{"formula": "bare TiN(100)", "case": "reaction RuO4 → RuO3* + O* at a full inhibitor layer of diethyl sulfide (bound by Et2S → C2H5S* + C2H5*; 2.2 per nm²), 1.78 nm² cell, gas at 10 Pa", "xc": "transition-state theory on r²SCAN+rVV10", "remark": "not checked against measurements; an unconfirmed saddle; other bonds change too; with estimated vibrations", "log kb (base 10, backward reaction, s⁻¹) at 250 °C": 5.2, "log10 γ (γ = reaction probability per collision) at 250 °C": 0.0}
{"formula": "a-HfO2 with a surface OH coverage of 6.7 per nm²", "case": "reaction O-H* + Hf(OiPr)4 → O-Hf(OiPr)3* + iPrOH (Hf(OiPr)4 = tetraisopropoxohafnium) at a full inhibitor layer of (dimethylamino)trimethylsilane (bound by SiMe3(NMe2) + H* → SiC3H9* + C2H7N; 2.5 per nm²), less one molecule per cell,, 1.19 nm² periodic slab model", "xc": "r²SCAN+rVV10", "remark": "one patch of a glass that a learned potential made", "transition-state H···O separation, minimum of 4 reacting pairs [Å]": 0.97, "maximum reacting H-O separation at the transition state among 4 [Å]": 2.34, "reacting Hf-O distance at the transition state (shorter of two) [Å]": 2.12, "max of the two reacting Hf-O distances at the TS [Å]": 2.14}
{"formula": "clean W(110)", "case": "tris(methylcyclopentadienyl)yttrium adsorbed, cell footprint 1.13 nm², gas pressure set to 10 Pa", "xc": "transition-state theory on rev-vdW-DF2//r²SCAN+rVV10", "remark": "this method missed its lab check on desorption; crowded by its periodic images; the adsorbed molecule has a nearly broken bond", "log₁₀ of the equilibrium fractional surface coverage of the undissociated molecule at 250 °C, reactions excluded": 0.0}
{"formula": "NH2/NH-terminated amorphous Si3N4 (4.3 NH2/nm², 4.3 NH/nm²)", "case": "bis(1-dimethylamino-2-propoxo)nickel adsorbed, 2.33 nm² periodic slab model", "xc": "transition-state theory on HSE06-D3(BJ)//r²SCAN+rVV10", "remark": "not checked against measurements; a lower, reacted state exists; one patch of a glass that a learned potential made; the slab has a lower form", "Arrhenius desorption activation energy of the intact molecule at 250 °C [eV]": 1.19, "base-10 logarithm of the rate constant for desorption of the intact molecule in s⁻¹ at 150 °C": 4.5, "base-10 logarithm of the rate constant for desorption of the intact molecule in s⁻¹ at 250 °C": 7.3, "base-10 logarithm of the rate constant for desorption of the intact molecule in s⁻¹ at 350 °C": 9.1, "base-10 logarithm of the rate constant for desorption of the intact molecule in s⁻¹ at 450 °C": 10.4}
{"formula": "clean Cu(111)", "case": "reaction AlHMe2 → AlMe2* + H* (AlHMe2 = hydridodimethylaluminium) at a full inhibitor layer of butanethiol (bound by BuSH → C4H9S* + ½ H2; 6.1 per nm²), 1.48 nm² periodic slab model", "xc": "optB88-vdW//r²SCAN+rVV10", "remark": "not checked against measurements", "reaction energy from the separated reactants to the adsorbed products [eV]": 0.76}
{"formula": "clean Ru(0001)", "case": "triisobutylaluminium adsorbed on a full inhibitor layer of butanethiol (bound by BuSH → C4H9S* + ½ H2; 5.7 per nm²), 1.57 nm² periodic slab model", "xc": "transition-state theory on optB88-vdW//r²SCAN+rVV10", "remark": "not checked against measurements; with estimated vibrations", "base-10 logarithm of the rate constant for desorption of the intact molecule in s⁻¹ at 150 °C": 9.1, "base-10 logarithm of the rate constant for desorption of the intact molecule in s⁻¹ at 250 °C": 11.1, "base-10 logarithm of the rate constant for desorption of the intact molecule in s⁻¹ at 350 °C": 12.4}
{"formula": "Si(100)-(2×1), with one H on each dimer atom, carrying the product of Ru(dmbd)(CO)3 → Ru(dmbd)(CO)2* + CO", "case": "H2 adsorbed, 1.18 nm² cell", "xc": "ωB97M-V//r²SCAN+rVV10", "remark": "not checked against measurements", "adsorption energy for molecular (undissociated) adsorption, negative if favourable [eV]": -0.11}
{"formula": "clean Mo(110)", "case": "reaction Mo(CO)6 → Mo(CO)5* + CO* at a full inhibitor layer of N,N-dimethylaniline (bound by PhNMe2 → C8H10N* + ½ H2; 2.0 per nm²), less one molecule per cell,, cell footprint 1.54 nm², gas pressure set to 10 Pa", "xc": "transition-state theory on optB88-vdW//r²SCAN+rVV10", "remark": "not checked against measurements; an unconfirmed saddle; the product can fall back, so it assumes a further step that takes 1 s; with estimated vibrations", "log10 of the site-normalized net reaction rate in s⁻¹ at 150 °C, with competing channels neglected": 2.4, "log10 of the site-normalized net reaction rate in s⁻¹ at 250 °C, with competing channels neglected": 2.2, "log10 of the site-normalized net reaction rate in s⁻¹ at 350 °C, with competing channels neglected": 2.1}
{"formula": "clean TiC(100)", "case": "reaction Ru(EtCp)2 → C14H17Ru* + H* (by C-H scission; Ru(EtCp)2 = bis(ethylcyclopentadienyl)ruthenium) at a full inhibitor layer of butanethiol (bound by BuSH → C4H9S* + H*; 2.5 per nm²), less one molecule per cell,, cell footprint 1.21 nm², gas pressure set to 10 Pa", "xc": "transition-state theory on r²SCAN+rVV10", "remark": "not checked against measurements; an unconfirmed saddle; the product can fall back, so it assumes a further step that takes 1 s; with estimated vibrations", "log10 of the site-normalized net reaction rate in s⁻¹ at 150 °C, with competing channels neglected": -14.5, "log10 of the site-normalized net reaction rate in s⁻¹ at 250 °C, with competing channels neglected": -14.4, "log10 of the site-normalized net reaction rate in s⁻¹ at 350 °C, with competing channels neglected": -14.3}
{"formula": "wurtzite-structure (B4) CoO(0001) with 5.7 bridging OH per nm², standing in for the native oxide of cobalt", "case": "bis(ethylcyclopentadienyl)ruthenium adsorbed on a full inhibitor layer of butylphosphonic acid (bound by BuPO3H2 → PC4H10O3* + H*; 2.8 per nm²), 1.40 nm² periodic slab model", "xc": "rev-vdW-DF2//r²SCAN+rVV10", "remark": "not checked against measurements; this method nearly closes the oxide's gap", "adsorption energy for molecular (undissociated) adsorption, negative if favourable [eV]": -0.87}
{"formula": "dried a-SiO2 substrate with strained Si exposed at the surface and free OH at 1.4 groups/nm²", "case": "reaction Hf(MeCp)2Me(OMe) → Hf(MeCp)2(OMe)* + Me* (opening one of the surface's Si-O bonds; Hf(MeCp)2Me(OMe) = methoxo(methyl)bis(methylcyclopentadienyl)hafnium), cell footprint 1.45 nm², gas pressure set to 10 Pa", "xc": "transition-state theory on optB88-vdW//r²SCAN+rVV10", "remark": "r2SCAN+rVV10 missed its lab check on sticking probabilities; a higher saddle may lie on the way; one patch of a glass that a learned potential made; the slab has a lower form", "Ea(from adsorbed state, 250 °C) in the Arrhenius rate law [eV]": 0.93, "log10 of the rate constant from the adsorbed state in s⁻¹ at 250 °C": 4.0, "log kb (base 10, backward reaction, s⁻¹) at 250 °C": -11.2, "log10 γ (γ = reaction probability per collision) at 250 °C": 0.0}
{"formula": "Co(0001) with 1 ML of H in fcc hollow sites", "case": "reaction Ru(EtCp)2 → Ru(EtCp)* + EtCp* (Ru(EtCp)2 = bis(ethylcyclopentadienyl)ruthenium), 0.84 nm² periodic slab model", "xc": "RPBE//r²SCAN+rVV10", "remark": "r2SCAN+rVV10 missed its lab check on barriers; a higher saddle may lie on the way; an unconfirmed saddle", "apparent barrier (transition state vs. separated reactants) [eV]": 3.41}